compound; symmetry; system; method; E_ads(H) from RPBE [eV]; E_ads(S) from RPBE [eV]; RPBE adsorption energy difference E_ads(H) − E_ads(S) [eV]
hexagonal Zr2GeTe; P6_3/mmc; slab: large; RPBE; -0.67; -2.72; 2.05